{"formula": "LiI", "sg": "P63mc", "case": "(10-10) surface, 4.0 Å film", "observed": "LiI (Fm-3m): ionisation energy = 7.3 eV (photoemission threshold)", "xc": "HSE06", "ionization energy [eV]": 7.36}